Calculated properties

At the DFT (PBEsol) level, CdIn2Li (F-43m, No. 216) shows a theoretical density of 6.591 g/cc, a ⟨d_NN⟩ of 3.056 Å, a cell parameter a of 7.059 Å and a mean distance between the cadmium site and the 8 closest atoms of 3.056 Å.

At the DFT (PBE) level, ZrNbC2 (R-3m) shows a theoretical density of 7.153 g/cc, a ⟨d_NN⟩ of 2.277 Å, a cell parameter a of 3.240 Å, a lattice parameter c of 15.95 Å and a mean distance between the zirconium site and the 6 closest atoms of 2.332 Å.

According to DFT (PBE), NdPbSn2 (P4/mmm, No. 123) has a theoretical density of 8.688 g/cc, a ⟨d_NN⟩ of 3.411 Å, a cell parameter a of 4.837 Å, a lattice parameter c of 4.811 Å and a mean distance between the neodymium site and the 12 closest atoms of 3.414 Å.

At the DFT (PBE) level, C2Mo (P6_222, No. 180) shows a theoretical density of 7.559 g/cc, a ⟨d_NN⟩ of 2.144 Å, a cell parameter a of 4.090 Å, a lattice parameter c of 5.458 Å and a mean distance between the carbon site and the 10 closest atoms of 2.281 Å.

According to DFT (PBEsol), C5Ge3 (P-43m, No. 215) has a theoretical density of 5.653 g/cc, a ⟨d_NN⟩ of 1.770 Å, a cell parameter a of 4.338 Å and a mean distance between the carbon site and the 4 closest atoms of 1.840 Å.

According to DFT (PBEsol), Ba2Ca2CdO8Pd3 (P4/mmm, No. 123) has a theoretical density of 6.030 g/cc, a ⟨d_NN⟩ of 2.154 Å, a cell parameter a of 3.961 Å, a lattice parameter c of 16.05 Å and a mean distance between the cadmium site and the 2 closest atoms of 1.978 Å.

At the DFT (PBEsol) level, CoO4V (Cmmm, No. 65) shows a theoretical density of 5.358 g/cc, a ⟨d_NN⟩ of 1.860 Å, a cell parameter a of 6.160 Å, a length of lattice vector b of 6.236 Å, a lattice parameter c of 2.805 Å and a mean distance between the cobalt site and the 6 closest atoms of 1.855 Å.

In the lab, TiRu (Pm-3m) shows a = 3.06 Å (CsCl type). According to DFT (PBEsol), B2 TiRu (Pm-3m) has a theoretical density of 8.766 g/cc, a ⟨d_NN⟩ of 2.636 Å, a cell parameter a of 3.044 Å and a mean distance between the titanium site and the 8 closest atoms of 2.636 Å.